Calculated properties

Calculations on the bcc Mo Σ17(530)/[001] symmetric tilt GB with Ta solute atoms (1.15 solute atoms per nm²) with r2SCAN (remark: this method missed its lab check) yield a segregation energy at the most stable site, relative to the most stable site in bulk Mo (negative = bound) of -0.10 eV.
Calculations on an O vacancy near the interface of Al2O3 on In-terminated InP(001) (0.1 Å into the amorphous Al2O3 from interface 1, the upper cation-terminated (001) face of InP against Al2O3, total charge 0, reaction: the O vacancy + H2 → 2 H on its cations) with HISS + transition-state theory with a kT/h prefactor (remark: one path at one site in one model; the products have a lower arrangement; not checked against measurements) yield a log10 k_−1 (k_−1 in s⁻¹, reverse step, ZPE-corrected) at 125 °C of -2.4 and a log10 k_−1 (k_−1 in s⁻¹, reverse step, ZPE-corrected) at 400 °C of 4.1.
With RPBE ΔSCF on r2SCAN+rVV10 geometries, we obtain for a C atom (bonded to H and 2 C, and to Ru of the surface; one of 3 alike) of intact adsorbed CoCp2 on bare RuAl(110) (coverage 1.00 per nm²) (remark: its lab check passed, but had no case like this; partly dissociated, with a bond stretched by over 18%; may be in another magnetic state; at best metastable, as a reacted form is lower) a C 1s core-level binding energy (CLBE, Fermi-level reference, aligned to one measured peak) of 283.96 eV.
Calculations on the reaction SnH3* → SnH2* + H* (decomposition of an adsorbed fragment; the group's H moves to a surface Ge atom that is two bonds from its site, and its Sn atom bonds to a surface Ge atom that is two bonds from its site) at the two atoms of one dimer (Ge-SnH3 and Ge-H) on Ge(001) 2×1 surface without co-adsorbates (2.56 nm² cell) with r2SCAN+rVV10 (remark: a state with two lone dangling bonds may have a lower, spin-polarized form) yield a H–Ge distance for the bond formed in the reaction, in the product of 1.54 angstrom and a Sn–Ge distance for the bond formed in the reaction, in the product of 2.70 angstrom.
Calculations on Cu migration by the vacancy mechanism in rock-salt ZrN (Fm-3m) (path: the lowest for long-range travel, on Zr's site, paired with a vacancy of Zr) with r2SCAN (remark: not checked against measurements) yield a lowest principal value of the elastic dipole difference, saddle point minus orientation-averaged ground state (positive = expansive) of -4.8 eV, a middle eigenvalue of ΔP = P_saddle − ⟨P_ground state⟩, with ⟨ ⟩ the average over orientations (positive for lattice expansion) of 2.2 eV and a highest principal value of the activation elastic dipole tensor (saddle point minus orientation-averaged ground state, positive for expansion) of 13.8 eV.
With PBEsol on r2SCAN+rVV10 geometries, we obtain for a rutile-type TiO2–HfO2 superlattice with (101) interfaces (1 and 3 cation planes in turn, stress-free, space group Pc, the ideal rutile cell's axes) (remark: not checked against measurements) a mean Born dynamical charge of oxygen in the a direction of -2.68 e, a bb component of the Born effective charge tensor averaged over O sites of -2.75 e and an average Born effective charge of O along the c axis of -3.21 e.
Calculations on cubic CoAl (Pm-3m, No. 221) (in shear on (123) along [-1-11], other stresses relaxed) with r2SCAN yield a shortest interatomic distance d(Co–Co) at the highest stress for pairs that were neighbours before straining of 2.62 angstrom, a largest separation of initially neighboring cobalt atoms at the highest stress reached of 3.33 angstrom, a shortest interatomic distance d(Al–Al) at the highest stress for pairs that were neighbours before straining of 2.62 angstrom, a largest separation of initially neighboring aluminum atoms at the highest stress reached of 3.33 angstrom, a min. Co-Al distance at max. stress (neighbors defined at zero strain) of 2.43 angstrom and a d_max(Co–Al) at peak stress over pairs that are neighbors at zero strain of 2.58 angstrom.
With HSE06, we obtain for a Ge dangling bond (backed by two Si and one Ge) near the interface of SiO2 on relaxed Si0.75Ge0.25(001) (0.9 Å into the Si0.75Ge0.25 from interface 1, total charge 0, reaction: Ge• + HF → Ge-F + H) (remark: one path at one site in one model; the released atom ends up bonded, not free; the products have a lower arrangement; not checked against measurements) a reverse barrier of 0.84 eV and a ΔE = E_final − E_initial of 0.55 eV.
With binary-encounter-Bethe (BEB) theory on G0W0 levels//ωB97X-D3(BJ), we obtain for gaseous AsH2(NiPr2) (name: (diisopropylamino)arsine) (remark: this method missed its lab check) a maximum total EI cross section of 25.1 Å².
With TASK, we obtain for an O vacancy near the interface of amorphous Al2O3 on ZnO(11-20) (2.1 Å into the amorphous Al2O3 from interface 1, at a site bonded to 3 Al) (remark: one site in one model; shallow levels aren't counted; a lower structure may be missing) a lowest-energy charge state over the entire ZnO bandgap of 2 e.
Calculations on F substituting for O complexed with a vacant O site (F_O–Va_O) in zircon (ZrSiO4) (charge +1, atom: F with 1 Si at 1.78 Å and 2 Zr at 2.28 to 2.48 Å, part of the defect) with PBEsol ΔSCF on r2SCAN geometries (remark: such values missed their lab check, which had only other elements) yield a F 1s core-level shift with respect to F_O in the +1 charge state of -1.06 eV.
Calculations on the N dopant at the O site of amorphous Ga-Zn-O with cation ratio Ga:Zn = 1:1 (at an O site originally bonded to Ga at 1.85 Å, Ga at 1.86 Å, Ga at 1.87 Å) with HSE06 (relaxed in HSE06) (remark: a learned potential made the glass; not checked against measurements, and a related check on crystals missed; one site in one model) yield a reaction energy for filling the oxygen vacancy with ½N2 (charge state 0 → -1, Fermi level at the CBM, negative if favorable) of -0.20 eV and a reaction energy for filling the oxygen vacancy with ½N2 (charge state +2 → -1, Fermi level at the CBM, negative if favorable) of -2.07 eV.
With r2SCAN on r2SCAN+rVV10 geometries, we obtain for an F atom (in F3S; bonded to S; F-S 1.70 Å) of reacted SF4 (split into F3S (on O) and F (on Hf)) on hydroxylated monoclinic HfO2(-111) surface (2.3 terminal OH/nm², 2.3 bridging OH/nm²) (coverage 0.76 per nm²) (remark: other products may be lower) a Q_Bader of F (ground state) of -0.65 e, a Bader charge of F with the core hole (hole charge included) of 0.05 e and a core-hole-induced increase in the adsorbate's Bader electron count (overestimates CT) of 0.26.
With r2SCAN, we obtain for Pd substituting for Ru (Pd_Ru) in cubic RuTi (Pm-3m, No. 221) (rich limits set by the pure elements or spontaneous vacancies, ignoring other compounds) (remark: not checked against measurements) a dissolution energy of Pd from bulk Pd (Ru-rich) of 0.99 eV and a dissolution energy of Pd from bulk Pd (Ti-rich) of -0.71 eV.
Calculations on an interstitial N2 molecule in amorphous In-Zn oxide (In:Zn = 1:2) (mean over sites beside voids) with HSE06 + transition-state theory with r2SCAN prefactors (remark: a learned potential made the glass; not checked against measurements; a lower hop is often missed; one hop doesn't show how mobile it is) yield a lg of the lowest-barrier N2 hop rate in s⁻¹ at 100 °C and charge 0 of -9.6, a lg of the lowest-barrier N2 hop rate in s⁻¹ at 250 °C and charge 0 of -3.1 and a lg of the lowest-barrier N2 hop rate in s⁻¹ at 400 °C and charge 0 of 0.5.
Calculations on a perfect crystal of hcp Ru (pulled normal to (21-30) at 0 K with the lateral lattice held and no shear, in its smallest cell, which allows no slip, tension positive) with RPBE yield a normal stress at 0% strain of 0.0 GPa, a normal stress at 3% strain of 14.1 GPa, a normal stress at 6% strain of 24.4 GPa, a normal stress at 9% strain of 31.6 GPa, a normal stress at 12% strain of 36.3 GPa and a normal stress at 15% strain of 39.1 GPa.
Calculations on Si3H8(ads) → SiH3SiH2(ads) + SiH3(ads) on Si-terminated MoSi2(112) (tetragonal phase) precovered with 14.5×10¹⁴ F atoms/cm² (1.24 nm² cell) with optB88-vdW//rev-vdW-DF2 (remark: the same calculation in rev-vdW-DF2 missed its lab check on clean surfaces' barriers; the surface itself rearranges; the layer rearranges into a lower form than its reference; the layer has a lower arrangement that the search missed; counts from the reactant's rearranged layer; may include a further rebuilding of the surface; no saddle, and the path may rise further) yield a proposed-path barrier height above the adsorbed initial state of 2.53 eV.
Calculations on Mo on Al's site paired with interstitial Al in monoclinic Al8Mo3 (C2/m, No. 12) (lowest such form found, cell with β = 101°) with PBEsol + dilute-defect thermodynamics (remark: not checked against measurements) yield an effective defect formation energy E_f,eff from the local Arrhenius slope of concentration at 300 °C, stoichiometric compound of 5.31 eV, an effective defect formation energy E_f,eff from the local Arrhenius slope of concentration at 300 °C, off-stoichiometric with 0.2 at.% excess Al of 6.65 eV and an effective defect formation energy E_f,eff from the local Arrhenius slope of concentration at 300 °C, off-stoichiometric with 0.2 at.% excess Mo of 4.07 eV.
Calculations on F substituting for O complexed with Ti substituting for Hf (F_O–Ti_Hf) in tetragonal HfSiO4 (I4_1/amd, No. 141) (charge 0, spin 1/2, about Cs symmetry) with PBEsol on HSE06 geometries yield a net spin magnetization summed over all F sites of 0.02 electrons, a net spin magnetization summed over all Hf sites of 0.01 electrons, a net spin magnetization summed over all O sites of 0.06 electrons, a net spin magnetization summed over all Si sites of 0.01 electrons and a net spin magnetization summed over all Ti sites of 0.90 electrons.
With r2SCAN, we obtain for N in an interstitial position (N_i) in HfZrO4 (Pc, No. 7) (net spin 0 μB at charge +3 and 1 μB at charge +2, in a metastable form at charge +3) (remark: a lower electronic state was found; such values missed their lab check) an emission linewidth at 0 K for electron capture by the +3 charge state of 0.51 eV.
With optB86b-vdW on r2SCAN geometries, we obtain for dissolved Ta in cubic Mo3Si (Pm-3n, No. 223) (rich limits set by the pure elements or spontaneous vacancies, ignoring other compounds) (remark: not checked against measurements) an equilibrium interstitial diffusion activation energy Q in the Mo-rich limit, measured from its lowest-energy site of 9.04 eV and an equilibrium interstitial diffusion activation energy Q in the Si-rich limit, measured from its lowest-energy site of 9.45 eV.
Calculations on Rh(Me-amd)(CO)2 adsorbed on Rh(111) precovered with 23.5 B per nm² (1.57 nm² cell, Me-amd: N,N'-dimethylacetamidinate) with RPBE//rev-vdW-DF2 (remark: the same calculation in rev-vdW-DF2 missed its lab check on clean surfaces; the surface itself rearranges; an adsorbed state may be short-lived; the layer has a lower arrangement that the search missed; the search may have missed a lower arrangement of the layer) yield a surface binding energy of the adsorbate, Eb (negative if bound) of 0.08 eV.
Calculations on AlH3(N(CH3)3) adsorbed at the Al-terminated (100) face of NiAl with rev-vdW-DF2 (remark: this method missed its lab check) yield a surface binding energy of the adsorbate, Eb (negative if bound) of -2.79 eV and an E_form using solid Al and CH4, NH3 and H2 gases as references of -0.18 eV.
With HSE06 ΔSCF on r2SCAN geometries, we obtain for a Ga atom (with a share of the trapped electrons; neighbours O at 1.94, 1.98, 2.07 and 2.25 Å; nearest metal Zn at 2.53 Å; 1.91 Å from the defect) at an O vacancy holding one H (charge -1; as H on metal; the missing O was bonded to 1 In, 1 Ga and 2 Zn; nearest metals Zn at 1.3 Å, Ga at 1.9 Å, Zn at 1.9 Å, In at 2.6 Å and Ga at 3.2 Å) in amorphous InGaZnO4 generated with a cooling rate of 3 K/ps (remark: not checked against measurements; a learned potential made the glass; it may ionize in a larger cell; metals trap two of the electrons, and in HSE06 such forms are almost never as stable as charge +1; without the cell's charged background, about 0.2 eV higher per unit of positive charge) a ΔEB(Ga 2p) with respect to the pristine-film Ga average of -0.61 eV.